When tetragonal Sr3SiO5 (tristrontium silicate) (I4/mcm) is calculated with r2SCAN, the density is 4.83 g/cm³ and the cohesive energy is 5.91 eV/atom. When cubic Ba2AlUO6 (Fm-3m) is calculated with r2SCAN, the density is 7.57 g/cm³, the energy above competing phases is -17 meV/atom and the cohesive energy is 6.43 eV/atom.